Calculated properties

- Mo2C/Ge(110) interface: r2SCAN with HSE06 band edges (remark: this method failed its lab check) φ_Bn 0.46 eV, φ_Bp 0.19 eV
- Ag(111) on PbO(001) (litharge structure): r2SCAN+rVV10 with HSE06 band edges φ_Bn 0.69 eV [observed: Ag on PbO: Schottky barrier for electrons = 0.95 eV (300 K, n-type, highest reported value)]
- Al(111) in contact with zinc blende-structured SiC(110): r2SCAN+rVV10 with HSE06 band edges φ_Bn 0.61 eV [observed: Al on SiC: Schottky barrier for electrons = 1.3 eV (300 K, n-type, highest reported value)]
- PdPb2 on Si(110): r2SCAN with HSE06 band edges (remark: this method failed its lab check) φ_Bn 0.66 eV, φ_Bp 0.46 eV
- Ccce AuSn4(001) on P-3m1 La2O3(0001): r2SCAN+rVV10 with HSE06 band edges (remark: this method failed a lab check: a barrier's change between two metals on one substrate) φ_Bn 2.39 eV, φ_Bp 2.88 eV
- Pnma PtSi(100) deposited on Cmc21 Al4CO4(010): r2SCAN+rVV10 with HSE06 band edges (remark: this method failed a lab check: a barrier's change between two metals on one substrate) φ_Bn 1.85 eV, φ_Bp 3.36 eV
- YGa/4H-SiC(0001) interface: r2SCAN with HSE06 band edges (remark: this method failed its lab check) φ_Bn 1.30 eV, φ_Bp 1.84 eV
- Fddd TiGe2(001) deposited on C2/c Nb2O5(100): r2SCAN+rVV10 with HSE06 band edges (remark: this method failed a lab check: a barrier's change between two metals on one substrate) φ_Bn 0.75 eV, φ_Bp 3.36 eV
- junction between (001)-oriented IrSi and (111)-oriented Si: HSE (remark: an idealized interface; the same calculation in r2SCAN failed its lab check) electron Schottky barrier height 0.87 eV, p-type SBH 0.28 eV
- LaRu2/6H-SiC(000-1) interface: r2SCAN with HSE06 band edges (remark: this method failed its lab check) φ_Bn 1.29 eV, φ_Bp 1.62 eV
- a-Sc0.6Ti0.4O1.7 on 4H-SiC: r2SCAN with hybrid band edges (remark: a learned potential made the glass; this method failed a lab check: barrier for electrons) conduction-edge offset (insulator minus the semiconductor) -0.253 eV
- Pnma Cr3C(010) on P42/mnm GeO2(101): r2SCAN+rVV10 with HSE06 band edges (remark: this method failed a lab check: a barrier's change between two metals on one substrate) φ_Bn 0.18 eV, φ_Bp 3.57 eV